When cubic Li$_2$PtGe [F$\bar{4}$3m] is calculated with DFT (r2SCAN), the density ρ is 8.67 g/cc, the energy relative to competing phases is -33 meV/atom, the cohesive energy (E$_{coh}$) is 3.84 eV per atom and the electronic density of states at the Fermi level N(E$_F$) is 0.32 per eV per atom. We ran vdW-DF-cx on trigonal GeMoSe$_4$ [P$\bar{3}$m1] and found that its density ρ is 6.33 g/cc, its energy relative to competing phases is 79 meV/atom and its electronic density of states at the Fermi level N(E$_F$) is 0.21 per eV per atom. We ran r²SCAN+rVV10 on tetragonal Tb$_5$BS$_4$ [I4/m] and found that its density ρ is 7.42 g/cc, its energy relative to competing phases is 7 meV/atom and its electronic density of states at the Fermi level N(E$_F$) is 0.26 per eV per atom. We ran DFT (r2SCAN) on orthorhombic RaPbF$_6$ [Cmme] and found that its density ρ is 7.03 g/cc, its energy relative to competing phases is 33 meV/atom and its cohesive energy (E$_{coh}$) is 4.11 eV per atom. When tetragonal Au$_4$WO$_5$ [I4] is calculated with r²SCAN+U, the density ρ is 11.40 g/cc. We ran r²SCAN+rVV10 on cubic CdS [F$\bar{4}$3m] and found that its density ρ is 4.79 g/cc, its energy relative to competing phases is -393 meV/atom and its cohesive energy (E$_{coh}$) is 2.99 eV per atom. Experimentally, it has a density of 4.87 g/cm³ (hawleyite, calculated from X-ray cell). Experimentally, CdS (P63mc) has a cohesive energy of 132 kcal/mol. When rhombohedral Ti$_3$W$_2$MoC$_6$ [R$\bar{3}$m] is calculated with DFT (r2SCAN), the density ρ is 9.28 g/cc, the energy relative to competing phases is 45 meV/atom, the cohesive energy (E$_{coh}$) is 7.35 eV per atom and the electronic density of states at the Fermi level N(E$_F$) is 0.19 per eV per atom. We ran DFT (r2SCAN) on hexagonal LiMnRu$_8$ [P$\bar{6}$m2] and found that its density ρ is 10.63 g/cc, its energy relative to competing phases is 77 meV/atom, its cohesive energy (E$_{coh}$) is 5.47 eV per atom and its electronic density of states at the Fermi level N(E$_F$) is 0.84 per eV per atom. When Bi3AsTe3 [P21/m] is calculated with r²SCAN+rVV10, the density ρ is 7.70 g/cc, the energy relative to competing phases is 73 meV/atom and the cohesive energy (E$_{coh}$) is 2.73 eV per atom. We ran DFT (r2SCAN) on Cs3GaSb2 [Immm] and found that its density ρ is 3.92 g/cc, its energy relative to competing phases is 6 meV/atom and its cohesive energy (E$_{coh}$) is 2.24 eV per atom. When Na2InAlSn4 [P21] is calculated with DFT (r2SCAN), the density ρ is 4.79 g/cc, the energy relative to competing phases is 4 meV/atom and the cohesive energy (E$_{coh}$) is 2.83 eV per atom. We ran r²SCAN+U on CrMoO3 [R3c] and found that its density ρ is 6.00 g/cc and its energy relative to competing phases is 34 meV/atom.